DFT results

Ca3Pd7Au2 (space group R-3m, no. 166) by DFT-r2SCAN → optical reflectivity R at 450 nm 52 %, optical reflectivity R at 550 nm 59 %, optical reflectivity R at 633 nm 62 %, optical reflectivity R at 650 nm 63 %
CuAl2O4 (space group I4_1/amd, no. 141) by r2SCAN+U → zz component of the Cu electric-field-gradient tensor in its principal axis system -25.6 ×10²¹ V/m², ηQ(Cu) 0.00, magnitude of e²qQ/h at the Cu site 136 MHz, highest Cu NQR frequency 68.2 MHz, zz component of the Al electric-field-gradient tensor in its principal axis system 0.91 ×10²¹ V/m², ηQ(Al) 0.98
SrAg2InSe4 (space group I-42m, no. 121) by r2SCAN+rVV10 → unscreened Drude plasma energy 2.58 eV, lowest bare plasma energy over all polarisations 0.44 eV, lowest plasmon energy 1.05 eV, interband threshold energy Eib 0.53 eV, spectral width of the transmission window above the plasmon 0.00 eV, percentage of solar radiation absorbed by an opaque slab 73 %
FeIr2Pt (space group C2/m, no. 12) by DFT-r2SCAN → first-neighbor distance r(Fe–Ir) 2.63 angstrom, first-neighbor distance r(Ir–Pt) 2.69 angstrom